Calculated properties

4H-SiC, complex formed by vanadium substituting for silicon and scandium substituting for silicon, 4H polytype, charge -1, spin 1/2, on the quasi-cubic site of Si and the quasi-cubic site of Si, about C1 symmetry, nucleus: Si with 4 C at 1.83 to 1.90 Å, 3.15 Å from the atom with the most spin / r2SCAN on HSE06 geometries / net spin on the atom (in its Voronoi cell): 0.008 electrons
ferroelectric orthorhombic HfO₂, complex formed by tantalum substituting for hafnium and strontium substituting for hafnium, charge 0, spin 1/2, about C1 symmetry, nucleus: Hf with 7 O at 2.01 to 2.31 Å, 2.08 Å from the atom with the most spin / r2SCAN on HSE06 geometries (remark: this charge is never the stable one; the electron may be partly the host's own) / net spin on the atom (in its Voronoi cell): -0.011 electrons